| Compound | Space group | System | Method | Result |
|---|---|---|---|---|
| BiSbSeTe2 | - | sheet | LDA | ionization potential 5.29 eV |
| Hf3Si3N8 | P-6 | - | r2SCAN | computed minimum vertical band gap 2.721 eV |